DFT results

r2SCAN run on CaLaIn [P3m1] finished: avg. Bader vol. (Ca) = 17.2 Å3, avg. Bader vol. (La) = 29.8 Å3, avg. Bader vol. (In) = 50.4 Å3
r2SCAN run on monoclinic HfSbS [#12], 121Sb Mössbauer spectroscopy finished: chemical isomer shift of antimony with respect to InSb = -0.82 mm/s, quadrupole coupling eQV_zz at the Sb site = 10.81 mm/s, electric field gradient (EFG) Vzz at antimony nuclei = -24.7 ×10²¹ V/m², asymmetry parameter of the electric field gradient at Sb = 0.73
r2SCAN+rVV10 run on triclinic C12H11I2N2ORh [#2] finished: distance between the nearest hydrogen and carbon atoms = 1.08 Å, distance between the nearest carbon and oxygen atoms = 1.14 Å, distance between the nearest nitrogen and carbon atoms = 1.33 Å, distance between the nearest rhodium and carbon atoms = 1.83 Å, distance between the nearest rhodium and iodine atoms = 2.69 Å
r2SCAN run on monoclinic LaCoGa [#12] finished: density of states at the Fermi level = 0.59 per eV per atom
r2SCAN+rVV10 shifted to the HSE06 gap run on C6H6CdN4 [P-1] finished: direct optical absorption onset E_onset at 1 μm⁻¹ = 5.83 eV, calculated absorption onset relative to the band gap = 0.18 eV, direct optical absorption onset E_onset at 10 μm⁻¹ = 5.97 eV, direct absorption coefficient at 589 nm = 0.00 per μm, maximum theoretical PV efficiency for a 0.5-micrometer-thick absorber (direct absorption only) = 0.0 %
r2SCAN run on AuZr6N4 [Cmcm] finished: perceptual lightness L* = 79, CIELAB red-green coordinate a* = 0.00, CIE b* = 5, CIELAB chroma C* = 5
r2SCAN run on orthorhombic NiPd3Au2 [#65] finished: volume = 15.2 Å^3/atom
r2SCAN+rVV10 run on tetragonal Cs2SeBr4 [#139] finished: average electron effective mass = 0.75 m₀
r2SCAN+rVV10 run on Na6SrI8 [Fm-3m] finished: elastic stiffness C11 = 34.1 GPa, elastic stiffness C12 = 7.3 GPa, elastic stiffness C44 = 7.8 GPa
r2SCAN run on tetragonal TlSr2Al2F11 [#139] finished: Tl 6s electron count per atom (filled states) = 1.9, Tl 6s-band center vs. VBM (occupied states) = -0.94 eV, Tl 6p electron count per atom (filled states) = 0.3, Tl 6p-band center vs. VBM (occupied states) = -2.93 eV, Al 3p electron count per atom (filled states) = 0.5, Al 3p-band center vs. VBM (occupied states) = -3.93 eV
r2SCAN run on tetragonal SrPt2Al9 [#141] finished: real part of the relative permittivity at 633 nm = -8.8, Im(ε) at 633 nm = 28
r2SCAN run on tetragonal Ta5Nb3 [#123] finished: average partial charge on tantalum by Bader partitioning = -0.06 e, average partial charge on niobium by Bader partitioning = 0.10 e
r2SCAN+rVV10 run on monoclinic Mg2MnTe3 [#9] finished: Mn-projected spin moment magnitude from a calculation with spin-orbit coupling = 4.38 Bohr magnetons
r2SCAN run on orthorhombic V3Ru [#71] finished: perceptual lightness L* = 82, CIELAB red-green coordinate a* = 1, CIE b* = 1, CIELAB chroma C* = 2
r2SCAN with spin–orbit coupling run on rhombohedral Li4CaAs2 [#166] finished: SOC-induced split-off energy of the valence band = 0.26 eV, SOC-induced valence-band spin splitting = 0.00 meV, linear spin-splitting coefficient for holes = 0.00 eV Å, spin-orbit-induced spin splitting in the conduction band = 0.00 meV, conduction band spin splitting parameter αc = 0.00 eV Å
r2SCAN run on C14 CeOs2 [P63/mmc] finished: plasma energy = 3.20 eV, Fermi velocity vF (rms) = 2.66 ×10⁵ m/s, figure of merit ρ0λ = 13.5 ×10⁻¹⁶ Ω m², min. plasma freq. = 2.91 eV, maximum plasma frequency = 3.73 eV, best-axis ρλ = 10.5 ×10⁻¹⁶ Ω m²
r2SCAN+rVV10 run on orthorhombic La2RhS [#63] finished: density of states at the Fermi level = 0.59 per eV per atom
r2SCAN run on inverse Heusler Fe2RhGe finished: average partial charge on iron by Bader partitioning = 0.34 e, average partial charge on rhodium by Bader partitioning = -0.74 e, average partial charge on germanium by Bader partitioning = 0.06 e
r2SCAN run on BiGaAl2O6 [C2/c] finished: energy above the ground-state hull = 112 meV per atom, E_coh per atom = 5.34 eV per atom, density = 5.66 g/cm^3, E_form (SOC) = -2.354 eV per atom
r2SCAN run on orthorhombic Zr2CoPt [#38] finished: average partial charge on zirconium by Bader partitioning = 1.57 e, average partial charge on cobalt by Bader partitioning = -1.19 e, average partial charge on platinum by Bader partitioning = -1.95 e
r2SCAN run on tetragonal Zr2FeZn [#123] finished: volume = 17.6 Å^3/atom
r2SCAN run on monoclinic Ni7Ge3 [#12] finished: density of states at the Fermi level = 0.49 per eV per atom
r2SCAN run on rhombohedral Cu2Au4GaSb [#166] finished: interband contribution to ε2 at 0.5 eV = 68, interband contribution to ε2 at 0.75 eV = 81, interband contribution to ε2 at 1 eV = 68, interband contribution to ε2 at 1.25 eV = 38, interband contribution to ε2 at 1.5 eV = 29, interband contribution to ε2 at 2 eV = 18
r2SCAN run on NaAl(CO3)(OH)2 [Imma] finished: modulus of rigidity = 24.4 GPa, Young's modulus E = 64.5 GPa, Poisson's ratio ν = 0.32, density = 2.45 g/cm^3, inverse volume compressibility = 58.3 GPa, universal anisotropy index A^U = 2.9 [observed: density = 2.42 g/cm³ (dawsonite)]
r2SCAN+rVV10 run on monoclinic NbTe3 [#11] finished: heat of formation = -0.39 eV per atom
r2SCAN run on Y2Co12Si7 [P-6] finished: magnetization = 0.17 T, spin polarisation P(EF) = 31 %
HSE06 run on trigonal Fr3AmSb2O6 [#164] finished: calculated bandgap = 2.90 eV
r2SCAN run on orthorhombic TaNb2Mo2 [#63] finished: partial DOS of Ta 5d states at EF per eV and Ta atom = 0.54, partial DOS of Nb 4d states at EF per eV and Nb atom = 0.64, partial DOS of Mo 4d states at EF per eV and Mo atom = 0.67
r2SCAN run on tetragonal Ba2CuZnO4 [#123] finished: Neel temperature = 189 K, magnetic transition temperature from mean-field theory (MFT) = 400 K, Curie–Weiss θ = -326 K, magnon bandwidth = 539 meV, max. magnon speed = 160 km s⁻¹, magnon velocity (minimum) = 7.7 km s⁻¹
r2SCAN run on rhombohedral BaSrCa2In4 [#166] finished: plasma energy = 4.28 eV, Fermi velocity vF (rms) = 6.81 ×10⁵ m/s, figure of merit ρ0λ = 19.9 ×10⁻¹⁶ Ω m², min. plasma freq. = 4.26 eV, maximum plasma frequency = 4.33 eV, best-axis ρλ = 19.4 ×10⁻¹⁶ Ω m²
r2SCAN run on monoclinic La4CoGa [#15] finished: average spin moment per Co atom including induced moments = 0.76 Bohr magnetons
r2SCAN shifted to the HSE06 gap run on trigonal ZnVAsO6 [#163] finished: direct optical absorption onset E_onset at 1 μm⁻¹ = 2.99 eV, calculated absorption onset relative to the band gap = 0.26 eV, direct optical absorption onset E_onset at 10 μm⁻¹ = 3.13 eV, direct absorption coefficient at 589 nm = 0.00 per μm, maximum theoretical PV efficiency for a 0.5-micrometer-thick absorber (direct absorption only) = 4.3 %